Relaxed structures from a DFT study of these cases:
- an O vacancy with added H near the interface of SiO2 on Si(001)
- an O vacancy near the interface of SiO2 on Si(001)

They can include metastable forms and reference structures, such as a clean host or a free molecule. Learned potentials proposed many of the starting structures, and made any amorphous part.

A periodic cell (H6O85Si166, charge +1, net moment 1 μB), relaxed in r2SCAN:
257
Lattice="12.1738 0 0 0 12.1738 0 -0.3008 0.1299 29.8115" pbc="T T T"
O 0.972 8.313 0.006
O 5.972 6.063 0.103
Si 9.369 11.248 0.089
O 3.823 1.376 0.221
Si 2.468 8.939 0.389
Si 2.268 0.924 0.533
O 10.426 10.089 0.478
Si 4.474 5.555 0.612
Si 11.726 7.67 0.623
Si 7.125 10.559 0.617
Si 5.303 1.914 0.692
Si 11.914 3.903 0.734
Si 7.462 6.611 0.667
Si 9.563 3.28 0.894
O 9.88 0.306 0.994
Si 2.331 10.973 1.687
Si 3.524 7.334 1.834
Si 6.124 0.066 1.926
Si 7.207 8.583 1.933
Si 10.909 9.427 1.921
Si 1.118 2.427 1.959
Si 8.416 4.958 2.037
Si 12.104 5.862 1.993
Si 4.817 3.734 2.06
Si 9.665 1.381 2.212
Si 4.185 11.543 3.147
Si 5.334 7.993 3.246
Si 0.525 10.396 3.165
Si 2.929 3.122 3.318
Si 1.772 6.626 3.263
Si 9.047 9.073 3.332
Si 7.814 0.667 3.436
Si 6.643 4.268 3.406
Si 10.252 5.535 3.394
Si 11.585 1.761 3.451
Si 3.559 1.2 4.574
Si 1.134 8.532 4.56
Si 4.759 9.785 4.642
Si 10.883 3.656 4.706
Si 2.369 4.896 4.734
Si 5.996 6.158 4.654
Si 8.452 10.941 4.68
Si -0.039 12.089 4.731
Si 7.211 2.461 4.791
Si 9.657 7.324 4.771
Si 1.791 0.582 6.028
Si 5.345 1.81 6.033
Si 11.53 7.944 6.032
Si 2.94 9.132 5.989
Si 6.604 10.344 6.022
Si 9.07 3.047 6.087
Si 0.53 4.277 6.061
Si 4.209 5.5 6.053
Si 7.808 6.709 6.071
Si 10.272 11.531 6.056
Si 9.678 1.202 7.412
Si 1.155 2.423 7.388
Si 4.785 3.646 7.403
Si 8.437 4.874 7.429
Si -0.066 6.106 7.41
Si 3.573 7.324 7.399
Si 7.211 8.533 7.426
Si 10.888 9.73 7.433
Si 2.37 10.941 7.401
Si 5.997 12.169 7.396
Si 7.834 0.604 8.751
Si 11.504 1.823 8.76
Si 2.972 3.036 8.766
Si 6.613 4.237 8.777
Si 10.28 5.484 8.767
Si 1.762 6.684 8.77
Si 5.398 7.907 8.787
Si 9.052 9.114 8.786
Si 0.54 10.362 8.773
Si 4.185 11.544 8.77
Si 3.58 1.206 10.132
Si 7.246 2.421 10.136
Si 10.906 3.652 10.13
Si 2.377 4.851 10.14
Si 5.996 6.059 10.15
Si 9.645 7.271 10.148
Si 1.135 8.514 10.107
Si 4.8 9.736 10.143
Si 8.449 10.964 10.121
Si -0.063 12.191 10.138
Si 1.753 0.615 11.513
Si 5.419 1.801 11.486
Si 9.076 3.054 11.492
Si 0.575 4.217 11.507
Si 4.185 5.449 11.54
Si 7.827 6.641 11.525
Si 11.491 7.885 11.471
Si 2.956 9.101 11.463
Si 6.629 10.36 11.492
Si 10.271 11.587 11.48
Si -0.02 6.06 12.821
Si 7.209 8.508 12.813
Si 10.847 9.723 12.785
Si 2.339 10.915 12.803
Si 9.696 1.25 12.859
Si 1.184 2.419 12.943
Si 4.824 3.597 12.88
Si 8.451 4.821 12.929
Si 3.545 7.307 12.864
Si 6.033 12.181 12.88
Si 0.502 10.263 14.132
Si 7.877 0.686 14.234
Si 10.367 5.457 14.189
Si 5.384 7.942 14.182
Si 9.017 9.147 14.155
Si 4.153 11.515 14.156
Si 11.495 1.82 14.283
Si 3.064 2.966 14.31
Si 6.601 4.185 14.312
Si 1.755 6.649 14.266
Si 9.761 7.342 15.449
Si 5.991 6.134 15.508
Si 8.42 10.988 15.517
Si -0.123 12.047 15.506
Si 2.525 4.849 15.616
Si 1.043 8.473 15.588
Si 4.785 9.744 15.567
Si 3.6 1.061 15.654
Si 10.934 3.68 15.654
Si 7.181 2.356 15.796
Si 7.958 6.585 16.674
Si 2.833 9.314 16.83
Si 6.447 10.896 16.808
Si 1.781 12.235 16.84
Si 8.915 3.555 16.93
Si 0.692 4.311 16.939
Si 10.324 11.225 16.883
Si 5.551 1.019 17.024
Si 4.322 5.543 17.038
Si 11.298 8.25 17.011
O 8.28 5.054 17.15
O 2.339 10.781 17.345
O 10.763 9.741 17.469
O 0.455 5.776 17.607
H 4.815 4.32 17.74
O 7.877 7.635 17.924
H 10.083 12.115 18.047
O 1.273 0.728 18.235
O 1.036 3.316 18.179
O 3.076 8.397 18.174
O 6.883 10.155 18.218
O 9.324 3.181 18.469
Si 11.673 6.577 18.648
Si 4.155 7.281 18.666
Si 7.044 8.668 18.847
O 10.378 5.641 18.947
O 5.554 8.056 18.966
Si 1.589 2.078 19.052
Si 4.61 1.345 19.218
O 3.2 2.186 19.22
Si 9.751 4.29 19.592
O 4.336 12.024 19.827
O 0.349 6.788 20.005
O 3.716 6.715 20.137
O 5.595 2.173 20.201
O 7.862 8.826 20.231
O 0.803 1.998 20.461
O 10.886 3.582 20.47
O 8.475 4.734 20.45
H 2.1 11.08 20.577
O 6.107 5.768 20.751
O 7.961 1.47 21.038
O 10.555 0.993 21.056
O 8.77 11.171 21.143
Si 3.437 11.412 21.061
Si 11.544 2.284 21.154
H 2.372 8.271 21.157
Si 4.737 6.376 21.368
Si 6.544 2.072 21.507
Si 7.3 4.982 21.507
Si 8.099 9.752 21.546
Si 9.114 0.5 21.62
Si 0.486 7.161 21.574
O 4.12 10.079 21.679
O 1.657 8.248 21.798
O 11.245 7.795 22.013
O 6.764 3.565 22.085
O 3.355 0.365 22.22
O 5.087 7.724 22.181
O 6.655 9.933 22.237
O 4.065 5.237 22.281
O 0.753 5.836 22.488
O 9.082 9.071 22.616
Si 5.211 9.29 22.565
O 5.858 1.144 22.654
O 11.757 2.684 22.705
O 7.753 5.901 22.765
O 9.057 0.637 23.235
Si 4.33 1.168 23.221
O 3.846 2.704 23.184
O 9.898 4.564 23.168
Si 10.339 8.294 23.239
Si 3.86 4.262 23.549
Si 10.985 3.562 23.824
Si 8.935 5.676 23.848
Si 1.05 5.437 24.031
O 9.763 7.039 24.096
O 2.421 4.616 24.173
O 11.251 9.202 24.228
O 4.995 9.445 24.172
O 11.304 0.26 24.451
Si 9.868 0.986 24.581
O -0.111 4.462 24.619
O 4.251 0.476 24.692
O 5.016 4.518 24.662
O 10.15 2.567 24.784
O 1.129 6.772 24.929
O 1.702 12.006 24.973
O 4.798 7.064 25.111
O 8.37 5.134 25.254
Si 5.433 8.516 25.43
O 7.06 8.497 25.6
Si 0.22 12.178 25.603
Si 3.092 0.121 25.767
Si 4.932 5.629 25.834
Si 11.166 9.41 25.839
O 9.062 0.468 25.866
O 9.578 9.437 26.121
O -0.258 10.781 26.309
Si 1.113 7.409 26.412
O 2.259 8.551 26.477
O 0.31 1.338 26.564
O 11.862 8.162 26.62
Si 8.057 9.276 26.62
O 2.91 1.415 26.737
Si 7.734 5.088 26.728
O 3.662 5.253 26.74
O 6.26 5.748 26.738
O 3.319 11.029 26.744
O 7.446 10.768 26.8
O 4.818 8.985 26.86
O 7.455 3.566 27.181
Si 3.325 9.492 27.239
Si 8.284 12.106 27.155
Si 1.552 1.945 27.451
O 1.366 6.219 27.507
O 1.733 3.565 27.613
O 7.281 1.043 27.747
O 8.716 5.891 27.745
Si 2.455 5.028 27.772
O 8.146 8.488 28.033
O 9.328 11.725 28.337
Si 7.29 2.522 28.391
Si 8.726 7.161 28.779
O 3.021 9.372 28.834
O 1.271 1.228 28.884
H -0.151 4.268 29.14
O 5.9 2.606 29.241
O 3.132 5.201 29.247
H 6.023 10.468 29.196
O 8.565 2.801 29.343
O 10.258 7.421 29.319

A periodic cell (H6O85Si166), relaxed in r2SCAN:
257
Lattice="12.1738 0 0 0 12.1738 0 -0.3008 0.1299 29.8115" pbc="T T T"
O 0.978 8.32 -0.002
O 5.986 6.066 0.093
Si 9.372 11.24 0.126
O 3.82 1.386 0.207
Si 2.472 8.947 0.404
Si 2.27 0.919 0.539
O 10.43 10.078 0.487
Si 4.499 5.545 0.633
Si 11.742 7.668 0.635
Si 7.126 10.563 0.637
Si 5.298 1.917 0.698
Si 11.92 3.904 0.732
Si 7.476 6.617 0.659
Si 9.571 3.28 0.89
O 9.895 0.299 1.018
Si 2.333 10.978 1.684
Si 3.531 7.334 1.82
Si 6.123 0.078 1.929
Si 7.217 8.583 1.933
Si 10.922 9.421 1.931
Si 1.127 2.43 1.95
Si 8.427 4.966 2.03
Si 12.115 5.862 1.987
Si 4.833 3.733 2.071
Si 9.673 1.393 2.221
Si 5.337 8.005 3.241
Si 0.527 10.413 3.17
Si 4.183 11.559 3.153
Si 2.929 3.139 3.319
Si 1.778 6.638 3.262
Si 9.051 9.089 3.336
Si 7.816 0.689 3.438
Si 6.656 4.285 3.41
Si 10.258 5.553 3.389
Si 11.593 1.782 3.454
Si 1.137 8.546 4.549
Si 3.555 1.22 4.57
Si 6.002 6.177 4.646
Si 4.762 9.8 4.633
Si 10.886 3.678 4.7
Si 2.374 4.916 4.729
Si 8.453 10.961 4.674
Si -0.037 12.108 4.728
Si 7.215 2.483 4.793
Si 9.662 7.34 4.766
Si 1.789 0.609 6.029
Si 5.341 1.837 6.03
Si 4.21 5.53 6.046
Si 11.531 7.97 6.026
Si 2.94 9.155 5.981
Si 6.605 10.369 6.016
Si 9.073 3.073 6.087
Si 0.528 4.307 6.057
Si 7.808 6.736 6.066
Si 10.273 11.556 6.054
Si 9.68 1.23 7.407
Si 1.151 2.456 7.381
Si 4.784 3.681 7.392
Si 8.436 4.905 7.422
Si -0.069 6.137 7.404
Si 3.573 7.354 7.39
Si 7.214 8.561 7.416
Si 10.889 9.755 7.427
Si 2.367 10.964 7.393
Si 5.994 12.194 7.387
Si 7.833 0.635 8.74
Si 11.501 1.861 8.759
Si 2.965 3.083 8.753
Si 6.606 4.28 8.768
Si 10.271 5.528 8.765
Si 1.756 6.73 8.762
Si 5.396 7.946 8.777
Si 9.051 9.143 8.782
Si 0.538 10.393 8.771
Si 4.182 11.57 8.761
Si -0.073 0.052 10.132
Si 3.57 1.246 10.101
Si 7.245 2.461 10.113
Si 10.903 3.701 10.122
Si 2.375 4.905 10.128
Si 5.996 6.106 10.144
Si 1.126 8.549 10.115
Si 4.795 9.765 10.14
Si 8.442 10.994 10.111
Si 9.639 7.31 10.159
Si 5.41 1.84 11.447
Si 1.754 0.657 11.49
Si 9.062 3.11 11.476
Si 0.568 4.294 11.497
Si 4.174 5.518 11.527
Si 7.811 6.7 11.538
Si 11.479 7.933 11.486
Si 2.952 9.141 11.466
Si 6.628 10.389 11.486
Si 10.261 11.614 11.473
Si 9.667 1.294 12.821
Si 4.827 3.65 12.822
Si 10.827 9.765 12.808
Si 2.321 10.962 12.79
Si 6.014 12.222 12.841
Si 1.177 2.48 12.896
Si 8.454 4.877 12.929
Si -0.021 6.117 12.851
Si 3.542 7.359 12.893
Si 7.204 8.564 12.852
Si 0.506 10.291 14.126
Si 4.148 11.554 14.125
Si 7.841 0.734 14.194
Si 11.486 1.858 14.212
Si 3.074 3.013 14.243
Si 10.341 5.567 14.214
Si 5.366 8.017 14.222
Si 9.02 9.161 14.202
Si 6.575 4.247 14.273
Si 1.729 6.783 14.308
Si -0.146 12.107 15.438
Si 6.028 6.187 15.507
Si 8.387 11.058 15.493
Si 3.597 1.121 15.587
Si 10.874 3.681 15.592
Si 2.616 4.914 15.552
Si 9.878 7.442 15.568
Si 4.721 9.828 15.615
Si 7.129 2.415 15.738
Si 0.935 8.566 15.684
Si 0.677 4.418 16.679
Si 8.024 6.61 16.653
Si 1.736 0.235 16.758
Si 6.429 10.956 16.805
Si 10.279 11.383 16.833
Si 8.857 3.553 16.904
Si 2.729 9.478 16.883
Si 5.506 1.093 17.006
Si 4.337 5.64 17.035
O 8.352 5.084 17.207
O 0.398 5.868 17.448
Si 11.297 8.372 17.361
O 2.245 10.98 17.417
O 10.691 9.943 17.475
H 4.788 4.44 17.803
H 10.043 0.194 17.927
O 7.807 7.642 17.904
O 1.189 1.243 17.957
O 3.04 8.54 18.227
O 6.87 10.195 18.211
O 9.146 3.009 18.434
O 0.841 3.805 18.524
Si 4.108 7.387 18.653
Si 7.012 8.696 18.815
Si 0.008 5.369 18.929
O 10.61 5.144 19.011
O 5.512 8.119 18.992
Si 1.517 2.322 19.091
Si 4.528 1.454 19.189
O 3.13 2.381 19.26
Si 9.617 4.008 19.619
O 4.176 12.138 19.771
O 3.699 6.724 20.114
O 5.591 2.165 20.192
O 0.643 6.08 20.179
O 7.813 8.79 20.212
O 8.401 4.716 20.375
O 0.722 1.984 20.453
O 10.575 3.226 20.624
H 2.13 10.941 20.658
O 6.057 5.739 20.807
H 2.433 7.868 21.031
O 8.005 1.442 21.058
Si 3.451 11.418 21.056
O 10.608 0.729 21.232
O 8.663 11.111 21.162
Si 11.491 2.087 21.266
Si 4.681 6.367 21.38
Si 6.556 2.025 21.486
Si 7.276 4.942 21.501
Si 8.137 9.634 21.545
Si 0.6 6.822 21.637
O 4.326 10.187 21.645
Si 9.076 0.393 21.684
O 1.731 7.962 21.686
O 11.359 7.509 21.976
O 6.773 3.515 22.081
O 3.324 0.367 22.22
O 5 7.719 22.191
O 3.977 5.249 22.314
O 9.286 8.969 22.44
O 6.783 9.711 22.41
O 5.865 1.065 22.607
Si 5.246 9.265 22.596
O 0.82 5.592 22.658
O 7.804 5.829 22.749
O 11.797 2.593 22.768
O 3.935 2.693 23.146
Si 4.346 1.138 23.201
O 9.986 4.526 23.199
Si 10.46 8.153 23.154
O 8.973 0.536 23.296
Si 3.891 4.234 23.577
Si 8.976 5.617 23.847
Si 11.007 3.476 23.882
O 9.79 6.99 24.07
Si 1.098 5.257 24.206
O 11.354 9.071 24.157
O 4.945 9.433 24.188
O 2.478 4.453 24.318
O 11.281 0.222 24.442
Si 9.831 0.916 24.605
O 4.259 0.457 24.674
O 5.068 4.526 24.656
O 10.089 2.502 24.778
O -0.083 4.29 24.763
O 1.702 12.001 24.923
O 1.166 6.637 25.022
O 4.797 7.052 25.133
O 8.401 5.096 25.255
Si 5.424 8.511 25.442
O 7.052 8.493 25.57
Si 0.223 12.138 25.574
Si 3.086 12.271 25.737
Si 11.196 9.335 25.764
O 9.074 0.426 25.916
Si 4.957 5.617 25.852
O 9.595 9.406 25.992
O -0.227 10.709 26.232
Si 1.126 7.355 26.47
O 2.261 8.508 26.497
O 0.316 1.285 26.553
O 11.862 8.103 26.6
Si 8.095 9.245 26.569
O 2.909 1.385 26.713
Si 7.761 5.053 26.734
O 6.298 5.739 26.734
O 3.295 10.995 26.701
O 3.692 5.228 26.76
O 7.476 10.726 26.804
O 4.818 8.978 26.873
O 7.457 3.531 27.17
Si 3.319 9.475 27.247
Si 8.281 12.072 27.197
Si 1.557 1.909 27.446
O 1.753 3.532 27.601
O 1.395 6.188 27.581
O 7.27 1.013 27.764
Si 2.488 4.986 27.805
O 8.748 5.842 27.754
O 8.222 8.443 27.963
Si 7.288 2.501 28.4
O 9.33 11.708 28.369
Si 8.758 7.134 28.772
O 3.017 9.388 28.835
O 1.277 1.198 28.876
H -0.15 4.277 29.135
O 5.895 2.604 29.236
H 6.049 10.477 29.198
O 8.566 2.789 29.34
O 3.172 5.14 29.267
O 10.283 7.406 29.318

A periodic cell (H6O85Si166, charge +2), relaxed in HSE06:
257
Lattice="12.1738 0 0 0 12.1738 0 -0.3008 0.1299 29.8115" pbc="T T T"
O 0.977 8.321 0.034
O 5.992 6.075 0.126
Si 9.38 11.249 0.148
O 3.823 1.371 0.253
Si 2.468 8.95 0.422
O 10.436 10.093 0.518
Si 2.271 0.918 0.565
Si 4.503 5.552 0.644
Si 5.301 1.91 0.718
Si 7.479 6.623 0.679
Si 11.739 7.672 0.654
Si 7.136 10.565 0.66
Si 11.916 3.904 0.763
Si 9.57 3.286 0.919
O 9.889 0.308 1.043
Si 2.332 10.978 1.704
Si 3.531 7.336 1.832
Si 6.125 0.073 1.949
Si 10.923 9.423 1.95
Si 1.126 2.431 1.972
Si 12.114 5.865 2.007
Si 7.219 8.586 1.952
Si 4.834 3.735 2.078
Si 8.428 4.973 2.053
Si 9.67 1.398 2.241
Si 5.335 8.006 3.249
Si 0.529 10.412 3.185
Si 4.183 11.556 3.161
Si 2.932 3.142 3.326
Si 1.78 6.639 3.271
Si 6.654 4.285 3.418
Si 10.26 5.556 3.404
Si 9.051 9.088 3.35
Si 7.814 0.688 3.453
Si 11.594 1.781 3.467
Si 3.556 1.22 4.568
Si 6.001 6.179 4.648
Si 1.139 8.545 4.555
Si 4.76 9.799 4.637
Si 10.889 3.678 4.703
Si 2.375 4.917 4.734
Si 8.453 10.959 4.681
Si -0.039 12.106 4.737
Si 7.214 2.485 4.797
Si 9.662 7.341 4.777
Si 1.791 0.611 6.023
Si 5.339 1.835 6.023
Si 4.212 5.531 6.045
Si 11.534 7.97 6.028
Si 2.939 9.155 5.981
Si 6.602 10.366 6.013
Si 9.076 3.072 6.082
Si 0.531 4.306 6.056
Si 7.807 6.735 6.064
Si 10.27 11.555 6.055
Si 9.676 1.228 7.399
Si 1.154 2.455 7.372
Si 4.786 3.678 7.38
Si 8.438 4.902 7.411
Si -0.068 6.136 7.397
Si 3.573 7.354 7.383
Si 7.212 8.561 7.408
Si 10.889 9.755 7.422
Si 2.367 10.967 7.384
Si 5.991 12.193 7.374
Si 7.826 0.631 8.724
Si 11.501 1.86 8.74
Si 2.971 3.078 8.74
Si 6.611 4.271 8.749
Si 1.758 6.724 8.748
Si 4.18 11.578 8.747
Si 10.272 5.523 8.75
Si 5.395 7.945 8.763
Si 9.049 9.145 8.768
Si 0.538 10.398 8.758
Si -0.072 0.058 10.113
Si 3.578 1.249 10.095
Si 7.231 2.449 10.095
Si 10.898 3.692 10.101
Si 2.381 4.897 10.107
Si 6 6.098 10.111
Si 9.633 7.307 10.133
Si 1.13 8.551 10.088
Si 4.795 9.772 10.113
Si 8.439 10.995 10.093
Si 9.055 3.085 11.441
Si 11.479 7.931 11.443
Si 2.955 9.143 11.433
Si 10.258 11.634 11.447
Si 1.749 0.673 11.469
Si 5.41 1.842 11.452
Si 0.574 4.268 11.463
Si 4.191 5.497 11.492
Si 7.807 6.691 11.507
Si 6.618 10.405 11.46
Si 2.355 10.979 12.745
Si 9.666 1.296 12.819
Si 4.813 3.651 12.828
Si -0.022 6.106 12.783
Si 3.585 7.353 12.824
Si 7.164 8.559 12.8
Si 10.828 9.77 12.751
Si 6.028 12.224 12.841
Si 1.174 2.478 12.897
Si 8.412 4.841 12.871
Si 0.498 10.364 14.049
Si 10.344 5.452 14.096
Si 8.979 9.238 14.108
Si 4.154 11.573 14.113
Si 7.853 0.743 14.204
Si 11.479 1.866 14.214
Si 1.784 6.695 14.19
Si 5.362 8.013 14.217
Si 3.056 3.016 14.254
Si 6.568 4.234 14.274
Si 9.628 7.305 15.309
Si 5.979 6.169 15.506
Si 1.241 8.597 15.468
Si 8.392 11.063 15.516
Si -0.131 12.121 15.451
Si 3.61 1.127 15.585
Si 10.858 3.686 15.607
Si 2.587 4.919 15.569
Si 4.76 9.856 15.591
Si 7.12 2.414 15.749
Si 11.316 8.436 16.357
Si 0.624 4.519 16.703
Si 7.928 6.592 16.696
Si 1.757 0.259 16.759
Si 6.431 10.981 16.822
Si 10.333 11.276 16.821
Si 8.84 3.559 16.915
Si 2.834 9.538 16.924
Si 5.497 1.101 17.029
Si 4.304 5.635 17.046
O 8.344 5.098 17.214
O 10.822 9.709 17.208
O 2.238 10.99 17.42
O 0.295 5.95 17.509
H 4.745 4.418 17.787
O 1.186 1.286 17.925
O 7.874 7.703 17.877
H 10.166 12.001 18.103
O 3.064 8.542 18.215
O 6.862 10.206 18.213
O 9.143 3.018 18.431
O 0.832 3.85 18.506
Si 4.123 7.378 18.666
Si 7.03 8.712 18.818
O 5.548 8.086 18.924
O 10.581 5.154 19.037
Si -0.017 5.341 18.986
Si 1.514 2.339 19.086
Si 4.508 1.444 19.224
O 3.123 2.397 19.242
Si 9.594 4.003 19.641
O 4.116 12.139 19.784
O 3.717 6.741 20.122
O 5.59 2.134 20.201
O 0.602 6.118 20.192
O 7.827 8.806 20.203
O 0.703 2.003 20.425
O 8.373 4.703 20.376
O 10.577 3.223 20.61
H 2.1 10.946 20.715
O 6.061 5.751 20.826
O 7.994 1.428 21.084
H 2.447 7.862 21.063
Si 3.425 11.425 21.104
O 10.6 0.734 21.221
O 8.674 11.109 21.168
Si 11.482 2.086 21.272
Si 4.686 6.372 21.406
Si 6.546 2.009 21.511
Si 7.265 4.934 21.524
O 1.699 8.013 21.648
Si 8.133 9.642 21.558
Si 9.077 0.388 21.707
Si 0.586 6.859 21.664
O 4.311 10.195 21.668
O 11.346 7.542 21.984
O 6.753 3.506 22.076
O 3.318 0.385 22.246
O 4.983 7.734 22.195
O 3.972 5.25 22.312
O 9.267 8.963 22.447
O 6.764 9.717 22.385
O 5.852 1.062 22.629
Si 5.235 9.274 22.618
O 0.834 5.632 22.666
O 11.793 2.601 22.759
O 7.804 5.805 22.766
Si 4.338 1.15 23.238
O 3.94 2.704 23.157
O 9.985 4.523 23.207
Si 10.442 8.162 23.177
O 8.995 0.528 23.311
Si 3.89 4.243 23.588
Si 11.009 3.477 23.888
Si 8.976 5.606 23.868
O 9.779 6.985 24.067
Si 1.101 5.274 24.215
O 11.332 9.076 24.174
O 4.959 9.433 24.206
O 2.473 4.463 24.31
O 11.294 0.233 24.469
Si 9.843 0.915 24.63
O 4.25 0.471 24.703
O -0.077 4.298 24.749
O 5.066 4.549 24.652
O 10.097 2.502 24.778
O 1.171 6.644 25.035
O 1.704 12.005 24.955
O 4.803 7.063 25.163
O 8.414 5.09 25.276
Si 5.428 8.519 25.473
O 7.052 8.511 25.602
Si 0.228 12.139 25.606
Si 11.194 9.336 25.786
Si 3.083 12.278 25.773
O 9.078 0.432 25.933
Si 4.96 5.621 25.867
O 9.597 9.397 26.02
O -0.231 10.708 26.247
Si 1.134 7.359 26.486
O 2.263 8.512 26.52
O 0.321 1.279 26.589
O 11.87 8.103 26.607
Si 8.099 9.253 26.601
O 2.909 1.388 26.747
O 6.304 5.732 26.737
O 3.293 11 26.727
Si 7.766 5.052 26.755
O 3.698 5.212 26.766
O 7.492 10.736 26.834
O 4.813 8.992 26.894
O 7.461 3.537 27.2
Si 8.293 12.082 27.222
Si 3.315 9.482 27.271
Si 1.558 1.913 27.477
O 1.755 3.535 27.627
O 1.408 6.187 27.585
O 7.287 1.024 27.787
Si 2.498 4.986 27.816
O 8.744 5.85 27.772
O 8.222 8.447 27.991
Si 7.293 2.506 28.426
O 9.338 11.72 28.395
Si 8.76 7.138 28.789
O 1.281 1.21 28.909
O 3.01 9.394 28.858
H -0.155 4.272 29.167
H 6.052 10.478 29.227
O 5.901 2.59 29.263
O 3.184 5.154 29.274
O 10.278 7.406 29.346
O 8.56 2.809 29.373
